DFT results

Calculations on ZrU$_{2}$Rb$_{2}$S$_{6}$ [C2/m, #12] with r2SCAN+rVV10 yield a principal EFG component V$_{zz}$ at the Rb site of -5.71 ×10²¹ V/m², a η$_{Q}$(Rb) of 0.10, a Rb NQCC (absolute value) of 18.4 MHz, a highest Rb NQR frequency of 9.22 MHz, a principal EFG component V$_{zz}$ at the Zr site of -0.64 ×10²¹ V/m² and a η$_{Q}$(Zr) of 0.82. Calculations on Co$_{5}$W [P$\bar{6}$2m, #189] with r²SCAN yield a principal EFG component V$_{zz}$ at the W site of 7.73 ×10²¹ V/m² and a η$_{Q}$(W) of 0.00. With r2SCAN+rVV10, we obtain for Rb$_{3}$BAs$_{2}$ [C2/c, #15] a principal EFG component V$_{zz}$ at the B site of -2.59 ×10²¹ V/m², a η$_{Q}$(B) of 0.01, a B NQCC (absolute value) of 2.54 MHz, a highest B NQR frequency of 1.27 MHz, a principal EFG component V$_{zz}$ at the As site of -2.68 ×10²¹ V/m² and a η$_{Q}$(As) of 0.31. With r²SCAN, we obtain for Al$_{2}$Ga$_{3}$Sr$_{3}$ [Pnma, #62] a principal EFG component V$_{zz}$ at the Al site of 0.54 ×10²¹ V/m², a η$_{Q}$(Al) of 0.33, an Al NQCC (absolute value) of 1.90 MHz and a highest Al NQR frequency of 0.558 MHz.